{"compound": "LiZn4P3", "space_group": "Cm", "method": "r2SCAN", "highest hole effective mass in any crystal direction [m0]": 0.59, "VB1–VB2 splitting at the VBM [eV]": 0.03, "closest approach in energy of the next band to the lowest conduction band in the vicinity of the CBM [eV]": 1.34, "closest approach in energy of the top valence band to the next lower band around the VBM [eV]": 0.01, "average effective mass of the heavier carrier [m0]": 0.38}
{"compound": "Mg3(BO3)2", "space_group": "R-3c", "method": "r2SCAN+rVV10", "highest hole effective mass in any crystal direction [m0]": 21.02, "VB1–VB2 splitting at the VBM [eV]": 0.95, "closest approach in energy of the next band to the lowest conduction band in the vicinity of the CBM [eV]": 1.85, "closest approach in energy of the top valence band to the next lower band around the VBM [eV]": 0.22, "energy of the lowest opposite-spin conduction state above the conduction band minimum [eV]": 0.00, "abs(E_v↑ − E_v↓) [eV]": 0.00}
{"compound": "HfZrN2S", "space_group": "P3m1", "method": "r2SCAN", "highest hole effective mass in any crystal direction [m0]": 0.58, "VB1–VB2 splitting at the VBM [eV]": 1.01, "closest approach in energy of the next band to the lowest conduction band in the vicinity of the CBM [eV]": 1.96, "closest approach in energy of the top valence band to the next lower band around the VBM [eV]": 0.90}
{"compound": "GaPS3Se", "space_group": "P2_1/c", "method": "r2SCAN+rVV10", "highest hole effective mass in any crystal direction [m0]": 3.10, "VB1–VB2 splitting at the VBM [eV]": 0.27, "closest approach in energy of the next band to the lowest conduction band in the vicinity of the CBM [eV]": 0.01, "closest approach in energy of the top valence band to the next lower band around the VBM [eV]": 0.12, "energy of the lowest opposite-spin conduction state above the conduction band minimum [eV]": 0.00, "abs(E_v↑ − E_v↓) [eV]": 0.00}
{"compound": "BaPb2S3", "space_group": "P-3m1", "method": "r2SCAN+rVV10", "highest hole effective mass in any crystal direction [m0]": 0.50, "VB1–VB2 splitting at the VBM [eV]": 1.19, "closest approach in energy of the next band to the lowest conduction band in the vicinity of the CBM [eV]": 1.32, "closest approach in energy of the top valence band to the next lower band around the VBM [eV]": 0.92, "energy of the lowest opposite-spin conduction state above the conduction band minimum [eV]": 0.00, "abs(E_v↑ − E_v↓) [eV]": 0.00}
{"compound": "gamma′-GaSe", "space_group": "R-3m", "experiment": "GaSe (phase not stated): hole mass 0.5 m_e (density-of-states, approximate value, p-type, Hall constant)", "method": "r2SCAN+rVV10", "highest hole effective mass in any crystal direction [m0]": 1.51, "VB1–VB2 splitting at the VBM [eV]": 1.38, "closest approach in energy of the next band to the lowest conduction band in the vicinity of the CBM [eV]": 1.23, "closest approach in energy of the top valence band to the next lower band around the VBM [eV]": 1.30, "mean conduction-band effective mass parallel to the layers [m0]": 0.15}
{"compound": "CdP2S6Zn", "space_group": "R3", "method": "r2SCAN+rVV10", "remark": "or more", "highest hole effective mass in any crystal direction [m0]": 50}
{"compound": "Ba3Pb5S8", "space_group": "Pmm2", "method": "r2SCAN+rVV10", "highest hole effective mass in any crystal direction [m0]": 0.64, "VB1–VB2 splitting at the VBM [eV]": 0.13, "closest approach in energy of the next band to the lowest conduction band in the vicinity of the CBM [eV]": 0.00, "closest approach in energy of the top valence band to the next lower band around the VBM [eV]": 0.00, "energy of the lowest opposite-spin conduction state above the conduction band minimum [eV]": 0.00, "abs(E_v↑ − E_v↓) [eV]": 0.00}
{"compound": "Br4I2K2Pd", "space_group": "C2/m", "method": "r2SCAN+rVV10", "highest hole effective mass in any crystal direction [m0]": 6.088, "VB1–VB2 splitting at the VBM [eV]": 0.46, "heaviest directional mass among electrons and holes [m0]": 6.09, "heavier of the conduction- and valence-band DOS masses [m0]": 2.62}
{"compound": "Bi2O2S", "space_group": "Pnnm", "method": "r2SCAN+rVV10", "highest hole effective mass in any crystal direction [m0]": 19.62, "VB1–VB2 splitting at the VBM [eV]": 0.04, "closest approach in energy of the next band to the lowest conduction band in the vicinity of the CBM [eV]": 0.62, "closest approach in energy of the top valence band to the next lower band around the VBM [eV]": 0.00, "average effective mass of the heavier carrier [m0]": 1.04}
{"compound": "Ba2BiO6Pa", "space_group": "P2_1/c", "method": "a calculation of effective masses (r2SCAN on HSE06's structure, without spin-orbit coupling)", "highest hole effective mass in any crystal direction [m0]": 1.20, "VB1–VB2 splitting at the VBM [eV]": 0.01, "closest approach in energy of the next band to the lowest conduction band in the vicinity of the CBM [eV]": 0.00, "closest approach in energy of the top valence band to the next lower band around the VBM [eV]": 0.00, "energy of the lowest opposite-spin conduction state above the conduction band minimum [eV]": 0.00, "abs(E_v↑ − E_v↓) [eV]": 0.00}
{"compound": "AuO4Re", "space_group": "C2/c", "method": "r2SCAN", "highest hole effective mass in any crystal direction [m0]": 28.47, "VB1–VB2 splitting at the VBM [eV]": 0.40, "closest approach in energy of the next band to the lowest conduction band in the vicinity of the CBM [eV]": 0.47, "closest approach in energy of the top valence band to the next lower band around the VBM [eV]": 0.05, "average effective mass of the heavier carrier [m0]": 2.98, "electron–hole mass asymmetry (larger mean mass divided by smaller)": 1.73}
{"compound": "KS4SiY", "space_group": "P2_1", "method": "r2SCAN+rVV10", "highest hole effective mass in any crystal direction [m0]": 9.27, "VB1–VB2 splitting at the VBM [eV]": 0.19, "closest approach in energy of the next band to the lowest conduction band in the vicinity of the CBM [eV]": 0.40, "closest approach in energy of the top valence band to the next lower band around the VBM [eV]": 0.02}
{"compound": "NaTaO3", "space_group": "Imma", "method": "r2SCAN+rVV10", "highest hole effective mass in any crystal direction [m0]": 21.375, "VB1–VB2 splitting at the VBM [eV]": 0.75, "electron Fermi surface complexity factor": 5.7}
{"compound": "alpha-Al2O3", "space_group": "R-3c", "method": "r2SCAN", "highest hole effective mass in any crystal direction [m0]": 4.70, "VB1–VB2 splitting at the VBM [eV]": 0.05, "closest approach in energy of the next band to the lowest conduction band in the vicinity of the CBM [eV]": 2.91, "closest approach in energy of the top valence band to the next lower band around the VBM [eV]": 0.00}
{"compound": "AsITe", "space_group": "P3m1", "method": "r2SCAN+rVV10", "highest hole effective mass in any crystal direction [m0]": 0.95, "VB1–VB2 splitting at the VBM [eV]": 0.73, "closest approach in energy of the next band to the lowest conduction band in the vicinity of the CBM [eV]": 0.31, "closest approach in energy of the top valence band to the next lower band around the VBM [eV]": 0.60, "average effective mass of the heavier carrier [m0]": 0.59}
{"compound": "rhombohedral indium zinc sulfide", "method": "r2SCAN+rVV10", "remark": "or more", "highest hole effective mass in any crystal direction [m0]": 50}
{"compound": "FeKSSe", "space_group": "C2/m", "method": "r2SCAN", "highest hole effective mass in any crystal direction [m0]": 4.196, "VB1–VB2 splitting at the VBM [eV]": 0.27}
{"compound": "gold monochloride", "space_group": "Cmme", "method": "r2SCAN", "highest hole effective mass in any crystal direction [m0]": 1.39, "VB1–VB2 splitting at the VBM [eV]": 1.23, "closest approach in energy of the next band to the lowest conduction band in the vicinity of the CBM [eV]": 1.26, "closest approach in energy of the top valence band to the next lower band around the VBM [eV]": 1.16, "maximum electron or hole effective mass over all directions (r2SCAN) [m0]": 1.87, "greater of the electron and hole DOS masses m_DOS in r²SCAN [m0]": 1.51}
{"compound": "indium monochloride", "space_group": "Cmcm", "method": "r2SCAN+rVV10", "highest hole effective mass in any crystal direction [m0]": 1.79, "VB1–VB2 splitting at the VBM [eV]": 2.13, "closest approach in energy of the next band to the lowest conduction band in the vicinity of the CBM [eV]": 1.11, "closest approach in energy of the top valence band to the next lower band around the VBM [eV]": 1.95, "hole effective mass averaged in the layer plane [m0]": 0.26}